First-principles data

## tetragonal Ca<sub>4</sub>SbS<sub>2</sub>Cl in I4/mmm, #139
GGA-PBEsol results
enthalpy of formation: -1.82 eV atom⁻¹